First-principles data

ClGdO₃Se (Pnma, no. 62), N_O defect (2-fold site), 1 in every 12 substituted; r2SCANh; calculated maximum bandgap in the neighbourhood of the Fermi energy: 2.788 eV; calculated energy separation between the highest filled and lowest empty states: 2.434 eV; total spin magnetic moment of the cell: 29 Bohr magnetons; maximum local spin moment: 6.949 Bohr magnetons
AlIn₅P₃Sb₃ (Cm, no. 8), P_In⁰ defect (site 3 of 5), cell size N_atoms = 36; HISS (remark: doubtful: the k-mesh, or the interpolation on it, may be too coarse); calculated maximum bandgap in the neighbourhood of the Fermi energy: 0.908 eV; calculated energy separation between the highest filled and lowest empty states: 0.908 eV
H₄INaO₂ (P-1, no. 2); PBEsol+D3; calculated maximum bandgap in the neighbourhood of the Fermi energy: 4.054 eV; calculated energy separation between the highest filled and lowest empty states: 4.054 eV
strontium lutetium oxide (Cmcm, no. 63); PBEsol+D3(BJ); calculated maximum bandgap in the neighbourhood of the Fermi energy: 2.823 eV; calculated energy separation between the highest filled and lowest empty states: 2.823 eV